Computed values

Compound & Space group & Method & Remark & ΔE$_{mix}$ vs. P2/c YNbO$_4$ and P2/c LaNbO$_4$ [meV per atom] \\
\hline
LaYNb$_2$O$_8$ & P2 & HSE06 hybrid DFT & doubtful: it includes the strain energy of another functional's geometry & 13.11 \\